{"formula": "(101) surface of α-cristobalite SiO2 with 4.9 Q³ silanols/nm²", "case": "band of the C-C stretch of CH3 bonded to C (mixed with the N-C stretch of CH2 bonded to C and N; the lower in wavenumber of 2 such; one mode per cell) at the reacting site after the step O-H* + Hf(NEtMe)4 → O-Hf(NEtMe)3* + HNEtMe, simulation cell of 1.6 nm²", "xc": "rev-vdW-DF2", "remark": "not checked against measurements; the product may have lower forms", "infrared intensity (per cell, field normal to the surface) [km/mol]": 0.0}